First-principles data

tetragonal Nb3Cu2Al (P4/mmm) / DFT (PBEsol) / lowest optical-branch frequency at the BZ center (negative for an imaginary mode): 96.34 cm⁻¹ / e-ph resistivity at 300 K (I ∥ ab): 13.16 μΩ·cm / e-ph resistivity at 300 K (I ∥ c): 73.42 μΩ·cm / dimensionless electron–phonon coupling λel-ph: 0.434 / electron mean free path (EMFP) at 300 K: 6.143 nm